At the ωB97X-D3(BJ) level, gaseous Mg(NH2)2⁺ (doublet, cation of: diamidomagnesium) shows a shortest Mg-N distance (center to ligand) of 1.844 Å, a longest Mg-N distance (center to ligand) of 2.094 Å and a N-Mg-N angle of 180 degrees.